First-principles data

Q: What does r2SCAN+rVV10 give for a surface Al atom (bonded to 3 N, and to O of the adsorbate; 1.9 Å below the adsorbate-free surface's top heavy atom; one of 2 alike) beside intact adsorbed acetic acid on AlN(0001) with 3/4 ML of F (1 ML = one per top-layer Al atom) (surface coverage 1.00 nm⁻²) (remark: the slab has an unscreened polarization field; a bond of the surface opens)?
A: The shortest Al–N bond length is 1.84 Å, the longest Al–N bond length is 1.87 Å and the d(Al–O_ads) is 1.94 Å.